| crystal | symmetry | theory | enthalpy of mixing ΔH_mix from the I-4m2 end members Mg2Cd3Se2Te3 and Mg2Cd3S2Te3 [meV per atom] |
|---|---|---|---|
| Cd3Mg2SSeTe3 | C2221 | DFT-HSE06 | 0.404 |